Calculated properties

Within r2SCAN, an O vacancy near the interface of amorphous ZrO2 on amorphous Al2O3 (3.1 Å into the amorphous ZrO2 from interface 2, at a site bonded to 2 Zr) (remark: one site in one model; the glass itself may hold the carrier; not converged with the cell's size; the same calculation in HSE06 missed its lab check) is found to have an Et − Ev (+1/0), a-ZrO2 of 3.73 eV.